Calculated properties

CsMnTe₂ (P-1), Mg incorporated on the Mn sublattice, 1 of 8 replaced | GGA-PBEsol (remark: doubtful: the moment doesn't fit the electron count, so bands are partly filled on this k-mesh) | net spin magnetic moment per cell 3.169 Bohr magnetons | maximum local spin moment 3.491 Bohr magnetons
Cd₂SnSi₂O₈ (C2/m), S incorporated on the O sublattice (site 2 of 4), 1 of 16 replaced | HSE (remark: doubtful: it includes the strain energy of another functional's geometry) | substitution energy 3.84 eV
RbCeSe₂ (R-3m), (11-20) surface, 4.3 Å slab | r²SCAN+SOC (remark: doubtful: it includes the strain energy of another functional's geometry) | surface formation energy 0.50 J/m²
BaCaLaNbO6 (Cm) | DFT-LDA (remark: doubtful: it includes the strain energy of another functional's geometry) | ΔH_mix relative to Ba₂LaNbO₆ (C2/m) and Ca₂LaNbO₆ (C2/m) 13.30 meV/atom
TiMoN (P4/nmm) | DFT-LDA | DOS within ~0.4 eV of E_F 0.570 states/eV per atom
copper(II) molybdate-III, (100) surface, 9.3 Å slab | PBEsol+DMFT (remark: not the ground state) | maximum long-time d-shell magnetic moment in the paramagnetic phase 0.633 Bohr magnetons | largest instantaneous d-shell moment m_inst 1.600 Bohr magnetons
BaAgSeF (P4/nmm), (100) surface, 6.5 Å slab | optPBE-vdW | E_vac − E_VBM 3.76 eV
LaPtCu₄ (F-43m), neutral Pt vacancy, simulation box of 24 atoms | GGA-PBEsol | DOS within ~0.4 eV of E_F 0.473 states/eV per atom
CuAl₅ (Pmmm), (110) surface, 9.0 Å slab | r²SCAN | WF 3.90 eV
Ta2CS2, V substituting for Ta in a sheet, 1 in 14 | HSE (remark: doubtful) | WF 5.56 eV
Sc8C2N3 (C2/m) | PET-OMAD-S (machine-learned potential) | Voigt–Reuss–Hill shear modulus 69.39 GPa | Young's modulus E in the Hill approximation 171.9 GPa | VRH Poisson's ratio 0.239 | longitudinal wave velocity of the polycrystalline aggregate 7.387 km/s | isotropic aggregate V_S 4.329 km/s | Debye temperature from elastic constants 583.5 K
CaPd2GeSi (P4/nmm) | r²SCAN | lattice constant a 4.233 Å | lattice parameter c 10.11 Å